DFT results

Crystal	Space group	System	Theory	Remark	Result	observed
MgTa$_3$B$_8$	P6/mmm	-	rev-vdW-DF2	-	near-Fermi-level density of states (DOS, window half-width ≈ 0.4 eV) 0.237 states/eV per atom	-
Ca3Hf3Sb2P4	P-1	-	optB86b-vdW	-	near-Fermi-level density of states (DOS, window half-width ≈ 0.4 eV) 0.215 states/eV per atom	-
NiPd$_2$Pt$_3$Sb$_6$	R-3	-	DFT (PBEsol)	-	near-Fermi-level density of states (DOS, window half-width ≈ 0.4 eV) 0.509 states/eV per atom; arithmetic mean of the Voigt and Reuss shear moduli 35.43 GPa; VRH Young's modulus 97.51 GPa; maximum zone-centre vibrational frequency of the computational cell 213.8 cm^-1; energy relative to the composition-weighted average of NiPtSb$_2$ and PdPtSb$_2$ in their P-3m1 forms 10.43 meV/atom; ν$_{VRH}$ 0.376	-
Ta$_4$Nb$_2$Mo	Cmmm	-	rSCAN	-	near-Fermi-level density of states (DOS, window half-width ≈ 0.4 eV) 0.901 states/eV per atom	-
NbRu$_3$	R-3m	-	r2SCAN-L	-	near-Fermi-level density of states (DOS, window half-width ≈ 0.4 eV) 1.152 states/eV per atom	-
TaPt$_6$Si$_4$	P-6m2	-	DFT (PBEsol)	-	near-Fermi-level density of states (DOS, window half-width ≈ 0.4 eV) 0.458 states/eV per atom; arithmetic mean of the Voigt and Reuss shear moduli 43.83 GPa; VRH Young's modulus 123.4 GPa; elastic modulus C$_{11}$ 273.7 GPa; elastic modulus C$_{12}$ 206.5 GPa; elastic modulus C$_{13}$ 190.2 GPa	-
Ta$_2$NiAl$_3$	P6$_3$/mmc	at a pressure of 20 GPa	DFT-LDA	-	near-Fermi-level density of states (DOS, window half-width ≈ 0.4 eV) 0.388 states/eV per atom	-
Hf4SnPbAs6	I-42m	-0.8% biaxial strain in the (100) plane	DFT (r2SCAN)	doubtful	near-Fermi-level density of states (DOS, window half-width ≈ 0.4 eV) 0.380 states/eV per atom	-
Pt3Tl	Pm-3m	-	r2SCAN+SOC	-	near-Fermi-level density of states (DOS, window half-width ≈ 0.4 eV) 0.695 states/eV per atom	-
NTe$_2$O	P-1	-	DFT (PBEsol)	-	near-Fermi-level density of states (DOS, window half-width ≈ 0.4 eV) 0.232 states/eV per atom	-
AlB2-type MnB2	P6/mmm	+3.38% shear strain between [0001] and [11-20]	OFR2	-	near-Fermi-level density of states (DOS, window half-width ≈ 0.4 eV) 0.209 states/eV per atom; largest on-site spin moment 2.508 μB; energy difference ΔE with respect to the unstrained lattice 3.542 meV/atom; σ$_{shear}$ 4.353 GPa	unstrained MnB2 (P6/mmm): ordered moment 2.6 μB (for Mn, 77 K)
Ca2AgAuP2	C2/m	-	mBEEF	-	near-Fermi-level density of states (DOS, window half-width ≈ 0.4 eV) 0.082 states/eV per atom	-
InSb-IV	Cmcm	+2.4% uniaxial strain parallel to [100]	DFT (PBEsol)	-	near-Fermi-level density of states (DOS, window half-width ≈ 0.4 eV) 0.394 states/eV per atom; energy difference ΔE with respect to the unstrained lattice 6.121 meV/atom; uniaxial tensile stress (negative in compression) 2.991 GPa	-
BaCa3Sn8	R32	-	DFT (PBEsol)	-	near-Fermi-level density of states (DOS, window half-width ≈ 0.4 eV) 0.315 states/eV per atom	-
CrGe2	Fmmm	-	DFT (r2SCAN)	-	near-Fermi-level density of states (DOS, window half-width ≈ 0.4 eV) 0.238 states/eV per atom; maximum zone-centre vibrational frequency of the computational cell 301.2 cm^-1	-
Fe$_2$CoSi	I-4m2	-	DFT (PBEsol)	-	near-Fermi-level density of states (DOS, window half-width ≈ 0.4 eV) 0.577 states/eV per atom; spin polarisation near the Fermi level 7.35 %; largest on-site spin moment 2.625 μB	-
LaCeY6Ag4	I4/mmm	-	PBEsol+SOC	doubtful: the average over energy may be far from the value at the Fermi level itself, and can even change the other way	near-Fermi-level density of states (DOS, window half-width ≈ 0.4 eV) 1.453 states/eV per atom	-
MgCdIn	F-43m	-	hybrid DFT (HSE06)	-	near-Fermi-level density of states (DOS, window half-width ≈ 0.4 eV) 0.343 states/eV per atom; maximum zone-centre vibrational frequency of the computational cell 185.0 cm^-1	-
Ag10PtAu	Fmmm	+1.5% biaxial strain in the (100) plane	r2SCAN+SOC	-	near-Fermi-level density of states (DOS, window half-width ≈ 0.4 eV) 0.277 states/eV per atom	-
PtCo2NiGe2	Pmm2	-	vdW-DF-cx	-	near-Fermi-level density of states (DOS, window half-width ≈ 0.4 eV) 1.005 states/eV per atom; spin polarisation near the Fermi level -41.14 %; largest on-site spin moment 0.803 μB	-
Ru$_4$NiPd$_3$P$_4$	P-43m	-	BEEF-vdW	doubtful	near-Fermi-level density of states (DOS, window half-width ≈ 0.4 eV) 0.549 states/eV per atom	-
Hf$_2$WAu	Cmmm	-	DFT (PBEsol)	-	near-Fermi-level density of states (DOS, window half-width ≈ 0.4 eV) 0.755 states/eV per atom; maximum zone-centre vibrational frequency of the computational cell 169.0 cm^-1	-
Cu3Ag3O2	P1	-	optB88-vdW	-	near-Fermi-level density of states (DOS, window half-width ≈ 0.4 eV) 0.296 states/eV per atom; energy relative to the composition-weighted average of Ag$_3$O and Cu$_3$O in their P-31m forms 24.27 meV/atom	-
NbAuZn$_2$	Cmmm	-	DFT-LDA	-	near-Fermi-level density of states (DOS, window half-width ≈ 0.4 eV) 0.415 states/eV per atom	-
Hf$_2$TeSe$_3$	Cm	-	rVV10	-	near-Fermi-level density of states (DOS, window half-width ≈ 0.4 eV) 0.159 states/eV per atom; energy relative to the composition-weighted average of HfSe$_2$ and HfTe$_2$ in their P-3m1 forms 7.272 meV/atom	-
Zr$_3$TiSe$_2$Te$_6$	P2/m	(001) plane strained biaxially by +2%	DFT-LDA	-	near-Fermi-level density of states (DOS, window half-width ≈ 0.4 eV) 0.395 states/eV per atom	-
HfPd3	Pm-3m	-	DFT (r2SCAN)	-	near-Fermi-level density of states (DOS, window half-width ≈ 0.4 eV) 0.388 states/eV per atom	-
Zr$_2$CrIr	Cmmm	-	MS1	-	near-Fermi-level density of states (DOS, window half-width ≈ 0.4 eV) 0.689 states/eV per atom; spin polarisation near the Fermi level -53.87 %; largest on-site spin moment 1.638 μB	-
CaIn$_4$Sb$_2$	C2/m	-	vdW-DF3-opt2	-	near-Fermi-level density of states (DOS, window half-width ≈ 0.4 eV) 0.489 states/eV per atom	-
Ti4NbCo	P4/mmm	-	DFT (PBEsol)	-	near-Fermi-level density of states (DOS, window half-width ≈ 0.4 eV) 1.198 states/eV per atom; spin polarisation near the Fermi level -0.27 %; largest on-site spin moment 0.322 μB	-
InAlBSb$_3$	Cm	-	vdW-DF3-opt2	-	near-Fermi-level density of states (DOS, window half-width ≈ 0.4 eV) 0.113 states/eV per atom	-
Y2Co3Al	R-3m	-	r2SCAN+rVV10	-	near-Fermi-level density of states (DOS, window half-width ≈ 0.4 eV) 1.023 states/eV per atom	-